{"formula": "SnHf2N MAX phase", "xc": "DFT (r2SCAN)", "mass per unit volume [g/cc]": 12.23, "decomposition energy (negative if stable) [meV per atom]": 66, "atomization energy per atom [eV per atom]": 6.32, "N(EF) [per eV per atom]": 0.39}
{"formula": "RhPO4", "sg": "Imma", "xc": "DFT (r2SCAN)", "mean atomic volume [Å^3/atom]": 12.2}
{"formula": "trigonal W2Mg2Li2O9", "sg": "No. 165", "xc": "DFT (r2SCAN)", "heat of formation [eV per atom]": -2.58}
{"formula": "Li3TlF6", "sg": "P21/c", "xc": "r2SCAN+rVV10", "compression modulus [GPa]": 56}
{"formula": "tetragonal GaNiLa", "sg": "No. 129", "xc": "DFT (PBEsol)", "rigidity modulus [GPa]": 10, "modulus of elasticity [GPa]": 29}
{"formula": "monoclinic NaTiO5P", "sg": "No. 14", "xc": "DFT (r2SCAN)", "net magnetization [Bohr magnetons per atom]": 0.00}
{"formula": "orthorhombic ordered Cd0.75Zn0.25Te", "sg": "No. 31", "xc": "r2SCAN+rVV10", "rigidity modulus [GPa]": 15, "modulus of elasticity [GPa]": 41}
{"formula": "monoclinic Pd2RhAs6", "sg": "No. 14", "case": "(100) surface plane", "xc": "RPBE", "Ead of H using RPBE [eV]": -0.01}
{"formula": "tetragonal Cd3MgY8Se16", "sg": "No. 115", "case": "(103) surface plane", "xc": "r2SCAN+rVV10", "E_surf [J/m²]": 0.76}
{"formula": "tetragonal GdBa35Ge16O4", "sg": "No. 83", "xc": "DFT (r2SCAN)", "heat of formation [eV per atom]": -0.92}
{"formula": "tetragonal ZrP2", "sg": "No. 140", "case": "(112) surface plane", "xc": "DFT (r2SCAN)", "E_surf [J/m²]": 1.42}
{"formula": "VRu2Os3", "sg": "P-62m", "xc": "DFT (r2SCAN)", "r.m.s. velocity on the Fermi surface [10⁵ m/s]": 3.76, "intraband plasma frequency for a-axis polarisation [eV]": 5.13, "plasma frequency ωp along b [eV]": 5.13, "ωp (E ∥ c) [eV]": 5.82}